Formula, Symmetry, Method, Result
GeSeBr2, Pnna, r2SCAN+rVV10, average atomic basin volume of germanium from Bader analysis 14.5 Å^3; average atomic basin volume of selenium from Bader analysis 33.3 Å^3; average atomic basin volume of bromine from Bader analysis 38.8 Å^3
ZrZnGe, P4/nmm, r²SCAN, average atomic basin volume of zirconium from Bader analysis 15.8 Å^3; average atomic basin volume of zinc from Bader analysis 14.2 Å^3; average atomic basin volume of germanium from Bader analysis 21.6 Å^3
Hf3FeRh2GaAl2, Imm2, r²SCAN, average atomic basin volume of hafnium from Bader analysis 13.9 Å^3; average atomic basin volume of iron from Bader analysis 19.8 Å^3; average atomic basin volume of rhodium from Bader analysis 23.9 Å^3; average atomic basin volume of gallium from Bader analysis 16.7 Å^3; average atomic basin volume of aluminum from Bader analysis 10.9 Å^3
C16H14INS, P-1, r2SCAN+rVV10, average atomic basin volume of carbon from Bader analysis 10.4 Å^3; average atomic basin volume of hydrogen from Bader analysis 6.2 Å^3; average atomic basin volume of nitrogen from Bader analysis 11.4 Å^3; average atomic basin volume of sulfur from Bader analysis 27.0 Å^3; average atomic basin volume of iodine from Bader analysis 56.5 Å^3
K2Li4SbAs, Pmm2, r²SCAN, average atomic basin volume of potassium from Bader analysis 25.5 Å^3; average atomic basin volume of lithium from Bader analysis 4.3 Å^3; average atomic basin volume of antimony from Bader analysis 71.8 Å^3; average atomic basin volume of arsenic from Bader analysis 63.5 Å^3
FeWO4, Cmmm, r2SCAN+U, average atomic basin volume of iron from Bader analysis 7.6 Å^3; average atomic basin volume of tungsten from Bader analysis 9.7 Å^3; average atomic basin volume of oxygen from Bader analysis 12.1 Å^3
CaCu9Ge4, I4/mcm, r²SCAN, average atomic basin volume of calcium from Bader analysis 14.3 Å^3; average atomic basin volume of copper from Bader analysis 12.8 Å^3; average atomic basin volume of germanium from Bader analysis 17.0 Å^3
YPd2GeSi, I4mm, r²SCAN, average atomic basin volume of yttrium from Bader analysis 15.6 Å^3; average atomic basin volume of palladium from Bader analysis 19.1 Å^3; average atomic basin volume of germanium from Bader analysis 18.8 Å^3; average atomic basin volume of silicon from Bader analysis 15.1 Å^3